Computed values

- RaHfS3 (space group Amm2), neutral F interstitial, 30-atom cell, from the pure elements: r2SCAN meta-GGA (remark: doubtful: it includes the strain energy of another functional's geometry) energy of formation -1.83 eV
- SnSb2Te4 (space group R-3m, #166), gold-for-antimony substitution, 1 of 8 replaced: DFT-LDA (remark: doubtful: it includes the strain energy of another functional's geometry) ΔE_sub 0.72 eV
- Sc6Sn2O (space group P-3m1, #164), neutral scandium-on-tin antisite, 27-atom supercell, referenced to the pure elements: AM05 (remark: doubtful: it includes the strain energy of another functional's geometry) energy of formation 2.24 eV
- Zr2Ni2Sn (space group P42/mnm, #136), (100) surface plane, 10.5 Å thick film: HSE06 hybrid DFT (remark: doubtful: it includes the strain energy of another functional's geometry) surface energy per unit area 2.02 J/m2
- LaZnAl (space group Imm2, #44), (100) surface plane, 9.2 Å thick film: HSEsol+SOC (remark: doubtful: it includes the strain energy of another functional's geometry) surface energy per unit area 1.29 J/m2
- ScIn (space group P4/mmm, #123), neutral scandium-on-indium antisite, 32 atoms per supercell: r²SCAN+rVV10 D(E) averaged from about 0.4 eV below to about 0.4 eV above EF 0.863 states/eV per atom
- ErCu2Si2 (space group I4/mmm, #139), (100) surface plane, 7.8 Å thick film: DFT (PBEsol) spin polarization near the Fermi level -76.18 %, largest atomic spin magnetic moment 2.590 μ_B
- Ga3AlP2Sb2 (space group P3m1), (11-20) surface, 6.1 Å film: HSE06 hybrid DFT ionization potential (IP) 5.45 eV
- CrWCN (space group P3m1, #156), oxygen-for-nitrogen substitution, 1 of 9 replaced: r2SCAN meta-GGA (remark: doubtful: the cells may be in different spin or electronic states, so their differences needn't come from the stated change) D(E) averaged from about 0.4 eV below to about 0.4 eV above EF 0.284 states/eV per atom, total spin moment per cell 0.829 μ_B
- CdZnSSe (space group Pmm2), neutral S vacancy (site 1 of 3), 24-atom cell, from the pure elements: SevenNet-l3i5+D3(BJ) (machine-learned potential) energy of formation 3.11 eV
- InGa3Al2As6 (space group P1, #1), neutral interstitial lithium atom, 36 atoms per supercell: SG4 theoretical max. energy gap near EF 0.738 eV, theoretical energy separation between the highest filled and lowest empty states 0.000 eV
- Rb2RhCo2S4 (space group Fmmm): PET-OMat-S (machine-learned potential) (remark: without LO-TO splitting) highest phonon wavenumber at q = 0 (without LO–TO splitting) 387 cm^-1
- Ti6ZnTe2 (space group P-62m, #189), neutral zinc-on-titanium antisite (11-fold site), 27 atoms per supercell: HSE06 hybrid DFT D(E) averaged from about 0.4 eV below to about 0.4 eV above EF 0.434 states/eV per atom
- Co3Pd (space group P4/mmm, #123), gold-for-palladium substitution, 1 of 8 replaced: DFT (PBEsol) lattice constant a 2.575 angstrom, c-axis lattice parameter 7.031 angstrom, average of the 12 shortest interatomic distances from the doping site 2.636 angstrom, relative change in mean atomic volume 0.654 %
- Ca2Y3S6 (space group C2/m), N substituting for S (site 2 of 2), 1 in 18: DFT-LDA D(E) averaged from about 0.4 eV below to about 0.4 eV above EF 0.197 states/eV per atom
- LiLa2AuO2Se2 (space group P-4m2, #115), magnesium-for-lithium substitution, 1 of 4 replaced: HSE06 hybrid DFT (remark: doubtful: it includes the strain energy of another functional's geometry) ΔE_sub 1.78 eV